At the rev-vdW-DF2 level, a neutral gallium vacancy (4-fold site) in Ba6Ga5O (#167) (calculated in a cell of 24 atoms) (remark: doubtful: the average over energy may be far from the value at the Fermi level itself, and can even change the other way) shows a density of states within about 0.4 eV of the Fermi level of 0.630 states/eV per atom. According to PBEsol, a neutral lanthanum-on-gallium antisite defect in LaScGa2 (#123) (calculated in a cell of 32 atoms) has a density of states within about 0.4 eV of the Fermi level of 0.718 states/eV per atom. At the r2SCAN+rVV10 level, Nb3Te (#223) shows a density of states within about 0.4 eV of the Fermi level of 0.474 states/eV per atom. At the r²SCAN level, Sn substituting for Al (3-fold site) in Ba2Al (P-62m) (16.7% Sn) shows a density of states within about 0.4 eV of the Fermi level of 1.091 states/eV per atom.